{"compound": "ordered Sn0.25Si0.75", "space_group": "#8", "method": "DFT (LDA)", "lowest optical phonon frequency at Γ (imaginary shown as negative) [cm⁻¹]": 58.98}